1. WVGe (space group #189): PET-OMAD-S (machine-learned potential) E_form -0.1 eV per atom
2. Sn2AgCo (space group #164): TM (remark: doubtful: the cell isn't fully relaxed) E_form 0.0 eV per atom
3. Mo4S2Se5Te (space group P3m1): r²SCAN+rVV10 E_form -0.5 eV per atom
4. Rb2Cu2SSe (space group Amm2): MACE-MPA-0+D3(BJ) (machine-learned potential) E_form -0.7 eV per atom